DFT results

hydrogen-terminated silicon (110) with one Si-H bond per top-layer atom, etch step (*Si)(*SiH)2SiH + H2(g) → (*Si)(*SiH)SiH2 + *SiH2 (H2 breaking the Si-Si chain bond), simulation box with 1.25 nm² in-plane area / rev-vdW-DF2//r²SCAN+rVV10 (remark: r2SCAN+rVV10 missed its lab check on barriers) / intrinsic activation barrier (referenced to the adsorbed reactants) 2.83 eV / TS energy relative to isolated reactants 2.79 eV / E$_a$,rev 1.93 eV
a-SiO$_2$ slab with 4.1 surface OH per nm², reaction O-H* + MoOF4 → O-MoOF3* + HF, 1.45 nm² of surface per supercell / r²SCAN+rVV10 (remark: this method missed its lab check on barriers; one patch of a glass that a learned potential made; the slab has a lower form) / ΔE‡ (from the adsorbed state) 0.47 eV / E$_{TS}$ relative to the separated reactants -0.59 eV
Si$_{0.5}$Ge$_{0.5}$(100)-(2×1):F (one F per dimer atom), etch step (*GeF)(*Si)2SiF + HF(g) → (*Si)2SiF2 + *GeHF (HF breaking the Si-Ge dimer bond), initial coordination shell of Si: F at 1.60 Å, two Si at 2.35 and 2.36 Å, Ge at 2.47 Å, rupture of the 2.47 Å bond, supercell area 1.22 nm² / RPBE//r²SCAN+rVV10 (remark: r2SCAN+rVV10 missed its lab check on barriers; one random arrangement of the alloy) / intrinsic activation barrier (referenced to the adsorbed reactants) 1.29 eV / TS energy relative to isolated reactants 1.21 eV / E$_a$,rev 2.19 eV